Simulation summary

## amorphous HfO2 with 6.7 F per nm², surface Hf atom (bonded to 6 O, and to O of the adsorbate; 3.8 Å below the adsorbate-free surface's top heavy atom) beside reacted MoO2Cl2 (split into ClMoO2 (on Hf and O) and Cl (on Hf)), coverage 0.84 per nm²
r²SCAN+rVV10 results
remark: one small patch, and a learned potential made the glass; the surface is metastable, as it has a lower form; other products may be lower
Hf-O bond length (min): 2.00 Å
longest Hf-O bond distance: 2.26 Å
bond length between surface Hf and adsorbate O: 2.27 Å